With RPA@r2SCAN, we obtain for Au1 Ca2 Pd1 [No. 225] an E_form of -0.68 eV per atom.
With PBEsol, we obtain for Cd3 Sn2 Te5 [No. 12] an E_form of -0.28 eV per atom.
With r2SCAN, we obtain for Mo1 Si8 Ta1 W2 [No. 47] an E_form of -0.36 eV per atom.
Calculations on 2H-AuAlO2 [P63/mmc] with HSE06 (remark: doubtful: it includes the strain energy of another functional's geometry) yield an E_form of -1.97 eV per atom.
With r2SCAN+D4, we obtain for Cl2 F4 Sr1 Zn2 [No. 8] an E_form of -2.68 eV per atom.
Calculations on Cu1 K5 Sb2 [No. 166] with PET-OMat-S+D3(BJ) (machine-learned potential) yield an E_form of -0.36 eV per atom.
Calculations on Ba2 Ca1 Cd1 Se4 [No. 10] with SevenNet-l3i5 (machine-learned potential) yield an E_form of -1.62 eV per atom.
With PBEsol, we obtain for Cs2 K1 Rb1 S1 Se1 [No. 24] an E_form of -1.06 eV per atom.
Calculations on B2 Co2 Y1 [No. 70] with SevenNet-l3i5 (machine-learned potential) yield an E_form of -0.59 eV per atom.
Calculations on Br3 Cl1 Hg1 Na2 [No. 8] with r2SCAN yield an E_form of -1.36 eV per atom.
Calculations on Ni1 Zn5 [No. 155] with HSE06 yield an E_form of -0.12 eV per atom.
With LDA, we obtain for ordered Ga₀.₂In₀.₈N [No. 87] (remark: doubtful: it includes the strain energy of another functional's geometry) an E_form of -0.04 eV per atom.
With SCAN+rVV10, we obtain for Mn1 Pt5 [No. 65] (remark: doubtful: it includes the strain energy of another functional's geometry) an E_form of -0.38 eV per atom.
Calculations on Pd1 Pt1 Te2 [No. 47] with PET-OMat-S (machine-learned potential) yield an E_form of -0.28 eV per atom.
With PBEsol, we obtain for Al4 Co6 Cu1 Ru1 [No. 107] an E_form of -0.24 eV per atom.
Calculations on Nb1 Si4 Ti2 Zr1 [No. 6] with PET-OMAD-S (machine-learned potential) yield an E_form of -0.85 eV per atom.
With HSE06, we obtain for AuZn4 [I4/mmm] an E_form of -0.11 eV per atom.
With r2SCAN, we obtain for Ti3TaGa2C2 [P3m1] an E_form of -0.84 eV per atom.
With rev-vdW-DF2, we obtain for In2 N1 Zr6 [No. 225] an E_form of -0.63 eV per atom.
Calculations on Bi1 O3 Sc1 [No. 148] with LDA yield an E_form of -2.69 eV per atom.
With r2SCAN, we obtain for Ni5 Ta1 [No. 12] an E_form of -0.20 eV per atom.
Calculations on Au1 Pt2 [No. 139] with HSE06 yield an E_form of 0.05 eV per atom.
With PET-MAD-S 1.6 (machine-learned potential), we obtain for Br1 Cl5 K1 V1 [No. 44] an E_form of -1.44 eV per atom.
With r2SCAN+rVV10+SOC, we obtain for HfNCl [R-3m] (remark: doubtful: it relaxed to a cell whose proportions differ from the given one's by over 8%) an E_form of -2.19 eV per atom.